Compound	Case	Functional	Remark	Computed change in the band gap on doping (between the host-like band edges) [eV]
heavily doped GaP (F-43m) with 1.56% substitution of Ga by Mg ([Mg] = 3.9×10²⁰ cm⁻³)	periodic neutral impurities, r2SCAN lattice of the undoped host, spin-orbit coupling neglected	r2SCAN meta-GGA	the same calculation in HSE06 missed its lab check	-0.015
InGaZnO4 (R3m) with Sr on 6.25% of the Zn sites (7.7×10²⁰ cm⁻³)	crystal with Ga and Zn in separate layers, periodic array of neutral dopants, at the undoped r2SCAN lattice, site symmetry m, no spin-orbit coupling	r2SCAN meta-GGA	the same calculation in HSE06 missed its lab check	0.085
cubic SiC (3C, F-43m) with 6.25% of the silicon atoms replaced by oxygen (3.0×10²¹ cm⁻³)	periodically repeated neutral impurities of C$_{2v}$ symmetry, r2SCAN lattice of the pure host, spin-orbit coupling not included	r2SCAN meta-GGA	not checked against measurements; other states lie between the host-like edges	0.410
orthorhombic Pmc2₁ MgZnO$_2$ with Ce at 2.6×10²¹ cm⁻³ on 12.5% of Mg sites	long-range-ordered alloy, regularly spaced neutral dopants, constrained to the pristine r2SCAN cell, no SO coupling	HSE06 on r2SCAN geometries	this method missed its lab check	-0.150
F-43m phase of ZnTe with Cu-for-Zn substitution at 6.25% of the Zn positions (doping level 1.1×10²¹ cm⁻³)	ordered neutral dopants, r2SCAN+rVV10 lattice parameters of the pristine host, spin-orbit coupling neglected	HSE06 on r2SCAN geometries	this method missed its lab check	-0.117
2H-WSe2 (P63/mmc) with Re on 2% of the W sites (3.2×10²⁰ cm⁻³)	bulk layered crystal, periodic array of neutral dopants, at the undoped r2SCAN+rVV10 lattice, site symmetry mm2, no spin-orbit coupling	LAK on r2SCAN+rVV10 geometries	not checked against measurements; another form is close in energy, and other methods may prefer it; other states lie between the host-like edges	0.014
orthorhombic Pmc2₁ MgZnO$_2$ with F at 2.6×10²¹ cm⁻³ on 6.25% of O sites	ordered alloy, periodic array of neutral dopants, site beside 2 Mg and 2 Zn, at the undoped r2SCAN lattice, site symmetry m, no spin-orbit coupling	LAK on r2SCAN geometries	the same calculation in HSE06 missed its lab check; another form is close in energy, and other methods may prefer it	-0.112
GaAlAs2 (P-4m2) with Be on 6.25% of the Ga sites (6.8×10²⁰ cm⁻³)	ordered alloy, periodic array of neutral dopants, at the undoped r2SCAN lattice, no spin-orbit coupling	TASK on r2SCAN geometries	the same calculation in HSE06 missed its lab check	0.013
HfS$_2$(P-3m1):Ta_Hf 4.17%, 6.2×10²⁰ cm⁻³	bulk layered crystal, periodic neutral dopants, undoped r2SCAN+rVV10 lattice, site symmetry -3m, no SOC	TASK on r2SCAN+rVV10 geometries	not checked against measurements; another form is close in energy, and other methods may prefer it; other states lie between the host-like edges	-0.049
Si$_3$Ge in the P-4m2 structure with 6.25% substitution of Ge by Zn (7.5×10²⁰ cm⁻³)	long-range-ordered alloy, regularly spaced neutral dopants, constrained to the pristine r2SCAN cell, no SO coupling	r2SCAN meta-GGA	the same calculation in HSE06 missed its lab check	-0.151
P63mc phase of ZnO incorporating 2.6×10²¹ Mo atoms per cm³ in place of 6.25% of its Zn atoms	neutral dopant array, unrelaxed cell (undoped r2SCAN lattice), site symmetry m, SOC off	TASK on r2SCAN geometries	the same calculation in HSE06 missed its lab check; another form is close in energy, and other methods may prefer it; dopant states pin the Fermi level, so the carrier count is an estimate	-0.071
hexagonal GaN (P63mc) in which Al substitutes for 1.39% of the Ga (dopant concentration 6.1×10²⁰ cm⁻³)	periodic neutral impurities, r2SCAN lattice of the undoped host, spin-orbit coupling neglected	TASK on r2SCAN geometries	the same calculation in HSE06 missed its lab check	0.025
F-43m phase of ZnTe with Cl-for-Te substitution at 6.25% of the Te positions (doping level 1.1×10²¹ cm⁻³)	ordered neutral dopants, r2SCAN+rVV10 lattice parameters of the pristine host, spin-orbit coupling neglected	HSE06 on r2SCAN geometries	this method missed its lab check	-0.301
γ-InSe (R3m) with Sn on 2% of the In sites (3.4×10²⁰ cm⁻³)	bulk layered crystal, periodic array of neutral dopants, site beside 3 Se and 1 In (in its layer's upper half, along z), at the undoped r2SCAN+rVV10 lattice, site symmetry m, no spin-orbit coupling	TASK on r2SCAN+rVV10 geometries	not checked against measurements; another form is close in energy, and other methods may prefer it; other states lie between the host-like edges	-0.023
rutile GeO$_2$ (P42/mnm) with a 4.17% Hf fraction on the Ge sublattice (1.5×10²¹ cm⁻³)	periodic neutral impurities, r2SCAN lattice of the undoped host, spin-orbit coupling neglected	HSE06 on r2SCAN geometries	this method missed its lab check	0.219
hexagonal InN (P63mc) in which C substitutes for 2.78% of the In (dopant concentration 8.9×10²⁰ cm⁻³)	neutral dopant array, unrelaxed cell (undoped r2SCAN lattice), site symmetry m, SOC off	HSE06 on r2SCAN geometries	this method missed its lab check	-0.059
BAs (F-43m) with C on 3.12% of the As sites (1.1×10²¹ cm⁻³)	periodic array of neutral dopants, at the undoped r2SCAN lattice, no spin-orbit coupling	LAK on r2SCAN geometries	the same calculation in HSE06 missed its lab check	-0.011
c-Ge (Fd-3m) containing 1.4×10²¹ Cd atoms per cm³ on lattice sites (3.12 at.%)	non-SOC calculation, ordered array of neutral impurities, host at its undoped r2SCAN lattice constants, conduction band edge defined at L	HSE06 on r2SCAN geometries	this method missed its lab check; the band edge that is followed isn't the host's outermost in this method	-0.333
F-43m phase of GaAs with Sc-for-Ga substitution at 6.25% of the Ga positions (doping level 1.4×10²¹ cm⁻³)	periodic neutral impurities, r2SCAN lattice of the undoped host, spin-orbit coupling neglected	r2SCAN meta-GGA	the same calculation in HSE06 missed its lab check	0.297
P63mc phase of GaN incorporating 1.2×10²¹ Ti atoms per cm³ in place of 2.78% of its Ga atoms	neutral dopant array, unrelaxed cell (undoped r2SCAN lattice), site symmetry m, SOC off	LAK on r2SCAN geometries	the same calculation in HSE06 missed its lab check; another form is close in energy, and other methods may prefer it; dopant states pin the Fermi level, so the carrier count is an estimate	0.111